We ran r²SCAN on a niobium-for-molybdenum substitution (NbMo) in a sheet of WMoO4 (1 out of 6) and found that its work function is 6.85 eV. When a zirconium-for-hafnium substitution (ZrHf) in HfNbC2 (P4/mmm, #123) (1 out of 8) is calculated with PBEsol, the lattice constant a is 3.202 Å, the lattice constant c is 4.524 Å, the mean distance from the doped site to its 6 nearest neighbours is 2.276 Å and the change in volume per atom is 0.256 %. We ran PBE on CaAl4O7 (C2/c) and found that its mean distance from Al to its 4 nearest neighbours is 1.782 Å. We ran PW91 on the (11-20) surface of RuRh (R-3m) (4.0 Å film) and found that its work function is 4.50 eV. We ran r²SCAN on a (11-20)-oriented surface of LuGaO3 (R3c, #161) (t_film = 8.1 Å) and found that its electron affinity is 3.56 eV. We ran r2SCAN+rVV10 on a neutral missing copper atom (VCu) (site 3 of 5) in Cu7Zn (P2/m, #10) (32-atom supercell, Zn-rich conditions) (remark: doubtful: it includes the strain energy of another functional's geometry) and found that its formation energy is 1.30 eV. We ran HSE06@PBE on the (010) surface of GaAlAsSb (Cm) (10.5 Å film) and found that its electron affinity is 3.82 eV. We ran LDA on a neutral magnesium-on-scandium antisite (MgSc) in CsCl-type MgSc (32-atom supercell, Mg-rich conditions) (remark: doubtful: it includes the strain energy of another functional's geometry) and found that its formation energy is 0.03 eV. We ran PBE on a boron-for-germanium substitution (BGe) in GeSi2N4 (I-42d, #122) (1 out of 4) and found that its lattice constant a is 6.506 Å, its lattice constant c is 6.571 Å, its mean distance from the doped site to its 4 nearest neighbours is 1.623 Å and its change in volume per atom is -3.928 %. We ran PBE on the (001) surface of HfO2 (Pbca) (15.2 Å film) and found that its electron affinity is 3.45 eV. Measurements on HfO2 (phase not stated) find an electron affinity of 2.5 eV. When a (001) slab of PbS (roughly 12 Å in thickness, outermost Pb sites occupied by Cd) is calculated with optB86b-vdW, the calculated band gap is 0.18 eV. When a (001) film of HfSi2 (about 9 Å thick, with Ta for the outermost Hf) is calculated with PBE+SOC, the work function is 4.43 eV.